Task: estimate the DFT-PBEsol result for HfZr2N3 [I4/mmm].
Answer: density of states within about 0.2 eV of the Fermi level 0.308 states/eV per atom